First-principles data

| Crystal | Space group | Method | Remark | Result |
|---|---|---|---|---|
| MgAl2Se2S2 | P2, monoclinic | LDA | - | direction-averaged hole mass mh (harmonic mean) 1.007 m_0; largest normal-mode wavenumber at the simulation cell's Brillouin-zone center 462.9 cm^-1; excess enthalpy over a mechanical mixture of P-42m MgAl2Se4 and P-42m MgAl2S4 2.533 meV atom⁻¹ |
| LiCu2AsS4 | I-42m, tetragonal | PBEsol | - | direction-averaged hole mass mh (harmonic mean) 0.367 m_0; isotropic shear modulus μ (Hill approximation) 25.31 GPa; Hill-averaged Young's modulus 67.07 GPa; C11 83.67 GPa; C12 51.50 GPa |
| BeZn4STe4 | I-4, tetragonal | rMGGAC | - | direction-averaged hole mass mh (harmonic mean) 0.352 m_0 |
| YGaO3 | R32 | PBEsol | doubtful | direction-averaged hole mass mh (harmonic mean) 1.998 m_0 |
| Co4P4Se3S | R3 | optPBE-vdW | - | direction-averaged hole mass mh (harmonic mean) 0.466 m_0; excess enthalpy over a mechanical mixture of P213 CoPS and P213 CoPSe 10.69 meV atom⁻¹ |
| NaLi3Cu4S4 | C2/m, monoclinic | r2SCAN | - | direction-averaged hole mass mh (harmonic mean) 0.348 m_0; largest normal-mode wavenumber at the simulation cell's Brillouin-zone center 354.2 cm^-1; excess enthalpy over a mechanical mixture of P63/mmc NaCuS and P63/mmc LiCuS 5.868 meV atom⁻¹ |
| CuAl2Se3Br | Cm, monoclinic | LDA | doubtful | direction-averaged hole mass mh (harmonic mean) 0.803 m_0 |
| B3NP2 | Imm2, orthorhombic | PBEsol | - | direction-averaged hole mass mh (harmonic mean) 0.283 m_0; isotropic shear modulus μ (Hill approximation) 189.8 GPa; Hill-averaged Young's modulus 436.3 GPa; Hill-averaged Poisson ratio 0.149; Vickers hardness HV from an empirical formula 28.66 GPa |
| AgMgCuSe2 | P2/c, monoclinic | LDA | - | direction-averaged hole mass mh (harmonic mean) 0.562 m_0 |
| SiGe3Te4I4 | P1, triclinic | r2SCAN+D3(BJ) | - | direction-averaged hole mass mh (harmonic mean) 0.241 m_0; largest normal-mode wavenumber at the simulation cell's Brillouin-zone center 404.9 cm^-1; excess enthalpy over a mechanical mixture of C2/m SiTeI and C2/m GeTeI 0.763 meV atom⁻¹ |
| ZrSn3S3Se5 | P3m1 | r2SCAN+rVV10 | - | direction-averaged hole mass mh (harmonic mean) 0.624 m_0 |
| calcium indium sulfide | Cccm, orthorhombic | LMBJ | - | direction-averaged hole mass mh (harmonic mean) 0.876 m_0 |
| RbMg3ZnPAs2 | Pmm2 | LDA | - | direction-averaged hole mass mh (harmonic mean) 0.695 m_0 |
| Sr2AsCl | R-3m | BEEF-vdW | - | direction-averaged hole mass mh (harmonic mean) 0.690 m_0; isotropic shear modulus μ (Hill approximation) 16.69 GPa; Hill-averaged Young's modulus 41.58 GPa; C11 58.55 GPa; C12 17.77 GPa |
| ordered Cd0.75Zn0.25Te | R3m, rhombohedral | PBEsol | - | direction-averaged hole mass mh (harmonic mean) 0.148 m_0; isotropic shear modulus μ (Hill approximation) 15.64 GPa; Hill-averaged Young's modulus 41.82 GPa; C11 66.31 GPa; C12 31.46 GPa |
| KRb3Sr4BiAs3 | I4mm, tetragonal | r2SCAN | - | direction-averaged hole mass mh (harmonic mean) 0.982 m_0; largest normal-mode wavenumber at the simulation cell's Brillouin-zone center 162.0 cm^-1; excess enthalpy over a mechanical mixture of I4mm KRb3Sr4Bi4 and I4mm KRb3Sr4As4 9.527 meV atom⁻¹ |